r2SCAN predicts that AuCuPd₄ in P4/mmm, No. 123 has a partial DOS of Pd 4d states at EF per eV and Pd atom of 1.26, a partial DOS of Cu 3d states at EF per eV and Cu atom of 0.65 and a partial DOS of Au 5d states at EF per eV and Au atom of 0.22.